Crystal; Symmetry; Case; Theory; Result
cubic Ni₄O₈SiTi; F4̄3m, #216; -; DFT (r2SCAN); formation energy -2.02 eV/atom
monoclinic Ba₃O₈Ti₃; C2/m, #12; +1% [100] uniaxial strain; PET-OMat-S (machine-learned potential); volume 14.5 Å³/atom
orthorhombic Al₃O₉Sc₂Y; Cmmm, #65; pressure: 2 GPa; DFT-PBE; "lattice constant a 5.185 Å; lattice constant b 15.64 Å; lattice constant c 3.665 Å; density 4.512 g/cm³; mean distance to the nearest neighbour 1.926 Å; shortest distance from Al to its first shell of neighbours 1.810 Å"
orthorhombic AlGa₂InSb₄; Pmm2, #25; -1.5% [100] uniaxial strain; DFT (r2SCAN); volume 30.3 Å³/atom